DFT results

[DD-RSH-CAM] ferroelectric orthorhombic HfO2, Cu in an interstitial position (remark: a lower state may be missing; the carriers may be the host's own; this method missed its lab check on levels): ZPL of the conduction-band-to-defect transition (initial charge state +2) = 3.65 eV, Franck–Condon relaxation energy on electron trapping by the +2 charge state = 1.36 eV, mean phonon energy Eph for capture of an electron by the +2 charge state = 69 meV, lower bound on the HR factor for electron capture at charge +2 = 19.8, classical electron capture barrier for charge state +2 = 0.96 eV, emission maximum assuming radiative electron capture by a center of charge +2 = 2.28 eV